| formula | system | method | remark | result |
|---|---|---|---|---|
| an isolated pair of neutral Ca and In atoms | lowest electronic state found, relative to the separate atoms | scalar-relativistic ωB97M-V | not checked against measurements | interaction energy at a separation of 0.6 Å 1000.1 eV; interaction energy at a separation of 0.7 Å 581.9 eV; interaction energy at a separation of 0.8 Å 353.9 eV; interaction energy at a separation of 0.9 Å 226.9 eV; interaction energy at a separation of 1 Å 151.4 eV; interaction energy at a separation of 1.1 Å 103.7 eV |
| an isolated pair of neutral S and Fe atoms | lowest electronic state found, relative to the separate atoms | scalar-relativistic r²SCAN | not checked against measurements | interaction energy at a separation of 0.5 Å 821.6 eV; interaction energy at a separation of 0.6 Å 476.3 eV; interaction energy at a separation of 0.7 Å 278.1 eV; interaction energy at a separation of 0.8 Å 157.5 eV; interaction energy at a separation of 0.9 Å 91.52 eV; interaction energy at a separation of 1 Å 55.75 eV |
| isolated neutral He–Hg atom pair | lowest electronic state found, relative to the separated-atom limit | scalar-relativistic LDA | not checked against measurements | interaction energy at a separation of 0.8 Å 58.70 eV; interaction energy at a separation of 0.9 Å 37.61 eV; interaction energy at a separation of 1 Å 24.57 eV; interaction energy at a separation of 1.1 Å 16.32 eV; interaction energy at a separation of 1.2 Å 11.02 eV; interaction energy at a separation of 1.3 Å 7.565 eV |
| isolated neutral Ne–Ti atom pair | lowest electronic state found, relative to the separated-atom limit | scalar-relativistic PBE0 | not checked against measurements | interaction energy at a separation of 0.9 Å 68.57 eV; interaction energy at a separation of 1 Å 46.00 eV; interaction energy at a separation of 1.1 Å 30.42 eV; interaction energy at a separation of 1.2 Å 19.77 eV; interaction energy at a separation of 1.3 Å 12.73 eV; interaction energy at a separation of 1.4 Å 8.213 eV |
| isolated neutral F–Zn atom pair | lowest electronic state found, relative to the separated-atom limit | scalar-relativistic CCSD(T) | not checked against measurements | interaction energy at a separation of 1 Å 35.73 eV; interaction energy at a separation of 1.1 Å 19.28 eV; interaction energy at a separation of 1.2 Å 9.388 eV; interaction energy at a separation of 1.3 Å 3.575 eV; interaction energy at a separation of 1.4 Å 0.253 eV; interaction energy at a separation of 1.5 Å -1.563 eV |
| isolated neutral In–Au atom pair | lowest electronic state found, relative to the separated-atom limit | scalar-relativistic CCSD(T) | not checked against measurements | interaction energy at a separation of 0.9 Å 501.1 eV; interaction energy at a separation of 1 Å 319.6 eV; interaction energy at a separation of 1.1 Å 206.7 eV; interaction energy at a separation of 1.2 Å 135.1 eV; interaction energy at a separation of 1.3 Å 88.62 eV; interaction energy at a separation of 1.4 Å 57.18 eV |
| isolated neutral P–In atom pair | lowest electronic state found, relative to the separated-atom limit | scalar-relativistic LDA | not checked against measurements | interaction energy at a separation of 0.25 Å 7857.4 eV; interaction energy at a separation of 0.3 Å 5231.2 eV; interaction energy at a separation of 0.35 Å 3627.0 eV; interaction energy at a separation of 0.4 Å 2545.4 eV; interaction energy at a separation of 0.45 Å 1830.7 eV; interaction energy at a separation of 0.5 Å 1351.0 eV |
| an isolated pair of neutral P and Mo atoms | lowest electronic state found, relative to the separate atoms | scalar-relativistic MP2 | not checked against measurements | interaction energy at a separation of 0.5 Å 1188.8 eV; interaction energy at a separation of 0.6 Å 678.5 eV; interaction energy at a separation of 0.7 Å 419.0 eV; interaction energy at a separation of 0.8 Å 268.0 eV; interaction energy at a separation of 0.9 Å 171.4 eV; interaction energy at a separation of 1 Å 108.0 eV |
| isolated neutral Cd–Te atom pair | lowest electronic state found, relative to the separated-atom limit | scalar-relativistic ωB97M-V | not checked against measurements | interaction energy at a separation of 2.4 Å -0.480 eV; interaction energy at a separation of 2.6 Å -0.583 eV |
| an isolated pair of neutral Cr and Rh atoms | lowest electronic state found, relative to the separate atoms | scalar-relativistic CCSD(T) | not checked against measurements | interaction energy at a separation of 1.3 Å 19.93 eV; interaction energy at a separation of 1.4 Å 10.43 eV; interaction energy at a separation of 1.5 Å 5.008 eV |
| isolated neutral V–Re atom pair | lowest electronic state found, relative to the separated-atom limit | scalar-relativistic PBE0 | not checked against measurements; lacks spin-orbit coupling, which matters here | interaction energy at a separation of 1.6 Å 0.094 eV; interaction energy at a separation of 1.8 Å -2.064 eV |
| an isolated pair of neutral F atoms | lowest electronic state found, relative to the separate atoms | scalar-relativistic CCSD(T) | not checked against measurements | interaction energy at a separation of 0.8 Å 28.73 eV; interaction energy at a separation of 0.9 Å 13.77 eV; interaction energy at a separation of 1 Å 5.797 eV; interaction energy at a separation of 1.1 Å 1.633 eV; interaction energy at a separation of 1.2 Å -0.429 eV; interaction energy at a separation of 1.3 Å -1.323 eV |